Computed values

lone Ir ad-atom on Zn(0001)
functional: r²SCAN+rVV10
shortest distance to an Zn atom at the transition state of the lowest-barrier hop: 2.35 angstrom
perpendicular height at the transition state for the most favourable hop, referenced to the clean surface's highest atom: 1.60 angstrom
Bader charge at the transition state of the lowest-barrier hop: -0.78 e
magnitude of the adatom's Hirshfeld spin moment at the transition state of the lowest-barrier hop: 0.00 Bohr magnetons